DFT results

AuSnBi$_{2}$ (Pmmn), (100) facet, 5.9 Å thick film by PBEsol+D3(BJ) (remark: doubtful) => density of states within about 0.2 eV of the Fermi energy 0.552 states/eV per atom
Pd3AuZn4 (P4/mmm), (110) surface, 10.2 Å film by r²SCAN (remark: doubtful) => density of states within about 0.2 eV of the Fermi energy 0.306 states/eV per atom
NpPd2Si2 (I4/mmm), (100) surface, 4.0 Å film by LDA (remark: not the ground state) => density of states within about 0.2 eV of the Fermi energy 2.284 states/eV per atom, DOS spin polarization near E$_{F}$ 71.24 %, maximum site-projected spin moment 3.606 μ_B
SrHfSb2 (R-3m) by PBEsol => density of states within about 0.2 eV of the Fermi energy 0.229 states/eV per atom, average Fermi velocity 6.305 10⁵ m/s